Relaxed structures from a DFT study of P on Ge's site next to Sb on Si's site in SiGe (F-43m); an ordered alloy

They can include metastable forms, forms that only their symmetry keeps from distorting, and reference structures, such as a clean host or a free molecule. Many lattices were held, and may come from another functional. Learned potentials proposed many of the starting structures, and made any amorphous part.

A supercell with the defect (107 Ge, 1 P, 1 Sb and 107 Si atoms), relaxed in r2SCAN:
216
Lattice="-0.0001 0 -16.6403 16.6402 0 0.0001 0 -16.6402 0" pbc="T T T"
Ge 5.545 -11.096 -16.637
Ge 5.541 -5.562 -16.634
Ge 8.342 -2.859 -16.555
Ge 2.754 -2.781 -16.633
Ge 13.867 -2.777 -16.637
Ge 5.452 -16.62 -16.545
Si 1.384 -15.254 -15.252
Si 12.46 -15.255 -15.275
Si 4.158 -12.481 -15.252
Si 9.704 -12.503 -15.276
Si 15.253 -12.484 -15.253
Si 1.383 -9.711 -15.253
Si 6.933 -9.709 -15.253
Si 12.476 -9.707 -15.253
Si 9.705 -6.935 -15.253
Si 15.249 -6.936 -15.252
Si 12.478 -4.161 -15.252
Si 15.251 -1.387 -15.253
Si 6.917 -15.257 -15.239
Si 4.154 -6.942 -15.248
Si 1.375 -4.167 -15.247
Si 6.91 -4.195 -15.219
Si 4.117 -1.412 -15.213
Si 9.704 -1.398 -15.243
Ge 13.86 -16.637 -13.875
Ge 0.001 -13.866 -13.865
Ge 5.546 -13.862 -13.859
Ge 11.092 -13.869 -13.871
Ge 2.772 -11.096 -13.864
Ge 8.323 -11.103 -13.876
Ge 13.868 -11.093 -13.871
Ge 5.546 -8.325 -13.864
Ge 11.095 -8.32 -13.866
Ge 16.638 -8.323 -13.865
Ge 2.771 -5.55 -13.864
Ge 8.319 -5.562 -13.852
Ge 13.864 -5.55 -13.864
Ge 5.541 -2.779 -13.852
Ge 11.099 -2.773 -13.861
Ge 16.635 -2.775 -13.863
Ge 8.317 -0.004 -13.865
Ge 2.755 -0.002 -13.848
Si 4.158 -15.255 -12.478
Si 9.707 -15.254 -12.482
Si 15.251 -15.252 -12.484
Si 1.386 -12.482 -12.479
Si 6.935 -12.477 -12.479
Si 12.481 -12.479 -12.487
Si 4.159 -9.71 -12.478
Si 9.708 -9.71 -12.485
Si 15.252 -9.709 -12.48
Si 1.384 -6.936 -12.478
Si 6.932 -6.941 -12.473
Si 12.478 -6.935 -12.479
Si 4.154 -4.165 -12.471
Si 9.705 -4.161 -12.479
Si 15.249 -4.161 -12.477
Si 1.377 -1.388 -12.471
Si 6.932 -1.388 -12.475
Si 12.483 -1.385 -12.479
Ge 2.773 -13.868 -11.092
Ge 8.322 -13.867 -11.094
Ge 13.867 -13.865 -11.098
Ge 0.001 -11.095 -11.093
Ge 5.55 -11.094 -11.09
Ge 11.096 -11.094 -11.097
Ge 2.773 -8.323 -11.091
Ge 8.323 -8.318 -11.095
Ge 13.867 -8.321 -11.092
Ge 5.546 -5.55 -11.089
Ge 11.095 -5.548 -11.094
Ge 16.638 -5.548 -11.09
Ge 2.77 -2.774 -11.089
Ge 8.321 -2.775 -11.09
Ge 13.866 -2.772 -11.09
Ge 0.004 0.001 -11.093
Ge 5.546 0 -11.089
Ge 11.096 0 -11.094
Si 1.392 -15.252 -9.702
Si 6.934 -15.252 -9.707
Si 12.483 -15.25 -9.712
Si 4.159 -12.483 -9.707
Si 9.71 -12.477 -9.712
Si 15.254 -12.48 -9.708
Si 1.386 -9.708 -9.706
Si 6.935 -9.696 -9.718
Si 12.48 -9.706 -9.707
Si 4.159 -6.936 -9.704
Si 9.708 -6.928 -9.704
Si 15.252 -6.934 -9.705
Si 1.383 -4.161 -9.703
Si 6.933 -4.16 -9.705
Si 12.476 -4.161 -9.707
Si 4.16 -1.387 -9.705
Si 9.708 -1.385 -9.707
Si 15.265 -1.386 -9.719
Ge 2.786 -16.638 -8.309
Ge 8.325 -16.637 -8.32
Ge 13.895 -16.633 -8.347
Ge 0.004 -13.865 -8.319
Ge 5.55 -13.864 -8.32
Ge 11.096 -13.866 -8.325
Ge 2.778 -11.094 -8.32
Ge 8.329 -11.068 -8.345
Ge 13.869 -11.094 -8.32
Ge 0.001 -8.321 -8.319
Ge 5.55 -8.323 -8.32
Ge 11.096 -8.316 -8.32
Ge 2.772 -5.55 -8.318
Ge 8.323 -5.537 -8.311
Ge 13.868 -5.543 -8.32
Ge 5.545 -2.777 -8.318
Ge 11.097 -2.771 -8.32
Ge 16.637 -2.771 -8.319
Si 6.931 -12.435 -6.979
Si 12.526 -1.388 -6.982
Si 4.185 -15.257 -6.909
Si 15.259 -15.25 -6.936
Si 9.712 -15.246 -6.939
Si 1.393 -12.479 -6.934
Si 12.481 -12.479 -6.934
Si 4.159 -9.706 -6.931
Si 9.71 -9.701 -6.936
Si 15.254 -9.706 -6.933
Si 1.386 -6.935 -6.932
Si 6.935 -6.935 -6.936
Si 12.481 -6.927 -6.935
Si 4.158 -4.162 -6.932
Si 15.253 -4.16 -6.93
Si 9.704 -4.137 -6.911
Si 1.385 -1.386 -6.937
Si 6.935 -1.388 -6.938
Ge 8.318 -13.805 -5.608
Ge 5.546 -5.555 -5.552
Ge 2.766 -2.774 -5.552
Ge 13.867 -2.771 -5.55
Ge 11.154 0 -5.608
Ge 2.779 -13.869 -5.545
Ge 13.872 -13.866 -5.547
Ge 0.004 -11.094 -5.548
Ge 5.55 -11.093 -5.549
Ge 11.096 -11.088 -5.548
Ge 2.773 -8.322 -5.546
Ge 8.322 -8.319 -5.546
Ge 13.867 -8.316 -5.549
Ge 0.001 -5.549 -5.548
Ge 11.092 -5.542 -5.545
Ge 8.299 -2.751 -5.511
Ge 0.003 0 -5.547
Ge 5.576 -0.025 -5.511
Si 1.389 -15.254 -4.16
Si 6.997 -15.213 -4.201
Si 12.482 -15.247 -4.167
Si 4.185 -12.504 -4.156
Si 9.712 -12.474 -4.168
Si 15.259 -12.478 -4.163
Si 1.392 -9.712 -4.161
Si 6.934 -9.707 -4.161
Si 12.483 -9.702 -4.164
Si 4.158 -6.936 -4.159
Si 9.707 -6.931 -4.159
Si 15.251 -6.93 -4.162
Si 1.384 -4.162 -4.16
Si 6.917 -4.175 -4.156
Si 12.46 -4.138 -4.159
Si 4.146 -1.401 -4.158
Si 15.252 -1.385 -4.162
Si 9.753 -1.329 -4.206
P 8.954 -16.019 -3.394
Ge 13.867 -16.636 -2.778
Ge 0.003 -13.867 -2.774
Ge 11.154 -13.806 -2.773
Ge 2.786 -11.104 -2.775
Ge 8.325 -11.094 -2.777
Ge 13.895 -11.067 -2.78
Ge 0.004 -8.32 -2.775
Ge 5.546 -8.324 -2.773
Ge 11.096 -8.319 -2.773
Ge 2.755 -5.566 -2.772
Ge 8.317 -5.549 -2.77
Ge 13.86 -5.539 -2.776
Ge 5.452 -2.868 -2.793
Ge 16.636 -2.775 -2.774
Ge 11.065 -2.748 -2.756
Ge 2.772 -0.003 -2.77
Ge 5.576 -13.903 -2.749
Sb 7.062 -1.239 -1.534
Si 4.146 -15.256 -1.372
Si 15.252 -15.252 -1.388
Si 9.753 -15.208 -1.445
Si 1.385 -12.477 -1.388
Si 6.935 -12.476 -1.386
Si 12.526 -12.432 -1.386
Si 4.16 -9.709 -1.386
Si 9.708 -9.707 -1.388
Si 15.264 -9.695 -1.387
Si 1.377 -6.942 -1.385
Si 6.932 -6.939 -1.386
Si 12.483 -6.934 -1.388
Si 4.117 -4.201 -1.361
Si 9.704 -4.171 -1.375
Si 15.251 -4.16 -1.387
Si 1.38 -1.387 -1.386
Si 12.486 -1.387 -1.387
Ge 2.766 -13.862 0.001
Ge 8.299 -13.903 -0.023
Ge 13.867 -13.864 -0.003
Ge 11.097 -11.093 -0.002
Ge 16.637 -11.094 -0.002
Ge 2.77 -8.325 0.001
Ge 8.322 -8.324 0.002
Ge 13.866 -8.324 -0.002
Ge 11.099 -5.552 0
Ge 16.636 -5.551 0.002
Ge 11.064 -0.018 -0.025
Ge 16.636 0.001 0.001
